Computed values

r2SCAN meta-GGA predicts that tetragonal Al3AuNi4 (P4/mmm) has a shear modulus of 63 GPa and a Young's modulus of 169 GPa.